Calculated properties

With HSE06 on r2SCAN geometries, we obtain for an O atom (neighbours Ga at 1.98 Å (which has 5 O), In at 2.19 Å (4 O), In at 2.21 Å (5 O), In at 2.23 Å (5 O); 2.47 Å from the defect) at an O vacancy holding two H (charge 0; as two H on metals; the missing O was bonded to 2 In and 1 Ga; nearest metals Ga at 1.8 Å, In at 2.3 Å, In at 2.4 Å, Ga at 3.2 Å and Ga at 3.4 Å) in a-InGaZnO4 (low density, 5.24 g/cc) (remark: such values missed their lab check; a learned potential made the glass) a quadrupole coupling C_Q of ¹⁷O of 1.19 MHz and a field-gradient asymmetry η of 0.61.